When trigonal MnBeSeTe (space group No. 156) is calculated with HSE06 hybrid DFT, the total magnetic moment per atom is 1.2 Bohr magnetons per atom.
When DyCu2Pb (space group Fm-3m, no. 225) is calculated with MACE-MPA-0 (machine-learned potential), the frequency of the lowest Γ-point optical mode (negative values denote imaginary frequencies) is 96.21 cm-1.
When monoclinic Rb<sub>2</sub>AgTlF<sub>6</sub> (space group No. 12) (uniaxial strain ε = -1% along [100]) is calculated with DFT (PBEsol), the atomic volume is 18 Å³ per atom.
When orthorhombic hafnium disulfide (space group No. 62) is calculated with HSE06 hybrid DFT, the calculated direct band gap is 1.249 eV.
We ran HSE06 hybrid DFT on In6AlAs6P (space group R3m) (-2% biaxial strain in the (0001) plane) and found that its atomic volume is 26 Å³ per atom.
We ran SevenNet-0 (machine-learned potential) on rhombohedral Zn<sub>2</sub>HfSiO<sub>6</sub> (space group No. 146) and found that its atomic volume is 10 Å³ per atom.
When monoclinic pentavanadium octasulfide (space group No. 12) ((100)-plane biaxial strain: +1.5%) is calculated with HSE06 hybrid DFT, the calculated energy band gap is 0.8 eV.
When tetragonal TiFeNi<sub>2</sub> (space group No. 139) is calculated with optB86b-vdW, the atomic volume is 12 Å³ per atom.
When cubic lithium tetracyanoborate (space group No. 215) is calculated with r2SCAN meta-GGA, the CBM effective mass is 2.38 mₑ.
We ran LAK on Pt3Al (space group Pm-3m) (+1% biaxial strain in the (111) plane) and found that its atomic volume is 15 Å³ per atom.
When monoclinic PdTaF<sub>6</sub> (space group No. 12) is calculated with rev-vdW-DF2, the formation energy per atom is -2.5 eV per atom.
When orthorhombic TiBr<sub>2</sub>I<sub>2</sub> (space group No. 65) is calculated with rev-vdW-DF2, the atomic volume is 32 Å³ per atom.
When rhombohedral PbAl<sub>2</sub>ZrO<sub>6</sub> (space group No. 155) is calculated with GW (G0W0@r²SCAN), the calculated direct band gap is 4.724 eV.
We ran r²SCAN+D3(BJ) on trigonal Hf<sub>4</sub>TiS<sub>5</sub>Se<sub>5</sub> (space group No. 156) ((0001)-plane biaxial strain: +2%) and found that its atomic volume is 24 Å³ per atom.
When LaHfSbO6 (space group P312) (-0.5% biaxial strain in the (11-20) plane) is calculated with SevenNet-0 (machine-learned potential), the E(ε) − E(0) is 0.407 meV per atom and the average in-plane stress (σ<sub>xx</sub> + σ<sub>yy</sub>)/2 (tensile > 0) is -0.893 GPa.
We ran r²SCAN+rVV10 on monoclinic TiMnTe<sub>4</sub> (space group No. 12) ((100)-plane biaxial strain: +1.6%) and found that its calculated energy band gap is 0.0 eV.